Simulation summary

| Compound | Space group | System | Method | Remark | Result |
|---|---|---|---|---|---|
| the aqueous conversion of [As(C2H4NO2)(OH)3]⁻ (seesaw, singlet, ligand bound by 1 amine N) to [AsO(C2H4NO2)(OH)]⁻ (trigonal pyramidal, singlet, ligand bound by 1 amine N) | - | balanced by liquid water; ligand, in any protonation state: glycinate | r2SCAN-D4/SMD//B3LYP-D4 with no outer waters | not checked against measurements | standard Gibbs energy change at 25 °C 8.6 kJ/mol |
| amorphous indium zinc oxide with an atomic In:Zn ratio of 5:1 | - | O atom (bonded to 3 In and 1 Zn; 2.53 Å from the defect) at interstitial H (charge -1; as H on metal; nearest metals In at 1.9 Å, In at 2.0 Å, Zn at 2.7 Å, In at 2.9 Å and In at 3.5 Å) | DFT (r2SCAN) | not checked against measurements; a learned potential made the glass; usually not the lowest form at this charge; includes a lasting rearrangement of the glass; without the cell's charged background, about 0.2 eV higher per unit of positive charge; with the core hole its sign may differ | initial-state O 1s binding-energy shift (relative to its element's mean in the defect-free film) -0.61 eV; initial-state O 1s binding-energy shift (relative to the same atom without the defect) -0.42 eV |
| hexagonal GaN | - | Pt_Ga defect, orientation-averaged, defect charge -1, spin moment 2 μB, concentration 1·10²⁰ cm⁻³, neglecting scattering by free electrons and holes | HSE06 (partly with r2SCAN force constants) + T-matrix and Boltzmann transport | the same calculation in r2SCAN missed its lab check on dopants that give free carriers; the defect's scattering is probably a little low; leaves out scattering by the defect's spin or reorientation | lattice thermal conductivity at 300 K (with only the defect's force-constant change) 76.1 W/(m K) |
| ordered Hf₀.₅Zr₀.₅O₂ | Pc | Rh_Hf defect, polar orthorhombic phase, Hf and Zr in alternate (001) planes, charge 0, spin 1/2, about C1 symmetry, nucleus: Rh with 6 O at 1.94 to 2.09 Å, part of the defect and with the most spin | DD-PBE0 on HSE06 geometries | - | net spin on the atom (in its Voronoi cell) 0.698 electrons |